lanthanum lutetium oxide (R3c, rhombohedral)
functional: HSE06
calculated electronic band gap: 5.79 eV
lab value: LaLuO3 (perovskite, Pnma): optical gap 5.6 eV

aluminum metaphosphate (R32, rhombohedral), start: r²SCAN
functional: GW (G0W0 from r²SCAN)
calculated electronic band gap: 10.10 eV

Cl12FeReW2 (P-31m, trigonal)
functional: r²SCAN+U+rVV10
calculated electronic band gap: 1.09 eV

PCl3 (Pnma)
functional: r²SCAN+D4
calculated electronic band gap: 4.17 eV

sodium hydrogen fluoride (R-3m, rhombohedral)
functional: HSE06
calculated electronic band gap: 9.08 eV

H6MnOsRb2 (P-3m1, trigonal)
functional: r²SCAN+rVV10
calculated electronic band gap: 1.65 eV

BeBO2F (Pna21)
functional: DD-r²SCANH
calculated electronic band gap: 12.04 eV

CrF6Sc (R-3, rhombohedral)
functional: r²SCAN+U
calculated electronic band gap: 4.06 eV